Calculations on monoclinic Cd3HgMg4S2Se6 (Cm, monoclinic) with r²SCAN yield a directionally averaged hole effective mass (harmonic mean) of 0.392 m_0 and a mixing energy relative to Cd2Mg2SSe3 and Hg2Mg2SSe3 in the P3m1 structure of -2.871 meV per atom. With r²SCAN, we obtain for monoclinic Ba2HfZr2O8 (C2/m, monoclinic) an average distance from Hf to its 6 nearest neighbors of 2.083 Å and an average distance from Zr to its 6 nearest neighbors of 2.132 Å. With BEEF-vdW, we obtain for the (100) surface of CdHgSSe (Pmn21) (6.3 Å film) a VBM depth below vacuum of 6.05 eV. Calculations on tetragonal Mn5ZnGa2(100) surface (I4/mmm, tetragonal) (3.8 Å film) with PBEsol (remark: doubtful) yield an average distance from each atom to its closest neighbor of 2.434 Å, a film thickness measured between the outermost atomic centers of 3.072 Å and a shortest interatomic contact of 2.273 Å. Calculations on a rubidium atom occupying a cesium lattice site in tetragonal Cs2HfBrI5 (I4mm, tetragonal) (1 in 8) with r²SCAN yield a lattice parameter a of 8.316 Å, a cell parameter along the c axis of 11.53 Å, a ⟨d_NN⟩ (dopant site, 12-fold coordination) of 4.112 Å and a ΔV/V (per-atom volumes) of -0.502 %. With BLYP, we obtain for P substituting for O (3-fold site) in AgAlO2 (Pna21) (1 in 16) (remark: doubtful: it includes the strain energy of another functional's geometry) a substitutional energy of 4.83 eV. Calculations on a (10-10)-oriented film of Sr2Cu3Al6 (about 13 Å thick (on the ordered crystal's own axes)) with HSE06 yield an electronic DOS in a window of about ±0.2 eV centered on the Fermi energy of 0.266 states/eV per atom. With SCAN+rVV10, we obtain for a gallium atom occupying an aluminum lattice site (next to 8 Al and 6 Cr) in tetragonal Cr4Al3 (I4/mmm, tetragonal) (1 in 15) (remark: doubtful: it includes the strain energy of another functional's geometry) a substitutional energy of 0.25 eV. Calculations on F substituting for O (site 2 of 6) in MgScTaO5 (Amm2) (1 in 30) with PBEsol yield a substitutional energy of 1.77 eV. With r2SCAN+rVV10, we obtain for a neutral tantalum-on-ruthenium antisite in cubic TaRu3B (Pm-3m, cubic) (35-atom cell) an electronic DOS in a window of about ±0.4 eV centered on the Fermi energy of 0.393 states/eV per atom. Calculations on cubic TiWMoAl (F-43m, cubic) with PBEsol+DMFT yield a largest screened d-shell local moment in the paramagnetic phase of 0.211 μB, a largest instantaneous d-shell magnetic moment of 1.649 μB and a quasiparticle mass enhancement factor m*/m_b of 1.119. Calculations on a gold atom occupying a nickel lattice site in tetragonal Ru3IrNiAl5 (P4mm, tetragonal) (1 in 4) with r²SCAN yield an electronic DOS in a window of about ±0.4 eV centered on the Fermi energy of 0.434 states/eV per atom.